cubic BAs(110) surface [No. 216], 11.9 Å film | r2SCAN meta-GGA | ionization energy: 5.31 eV
Mg<sub>6</sub>CdZnO<sub>8</sub> [No. 123], neutral Cd-on-Mg antisite defect (site 1 of 3), 32-atom cell | GGA-PBE | mean outward shift of the defect site's first shell of neighbours: 0.118 Å | largest shift of a host atom: 0.137 Å
ScAlBr<sub>6</sub> [No. 148] | GGA-PBE | formation energy: -1.39 eV per atom
Hf<sub>3</sub>TiN<sub>4</sub> [No. 139] | GGA-PBE | density of states within about 0.4 eV of the Fermi level: 0.376 states/eV per atom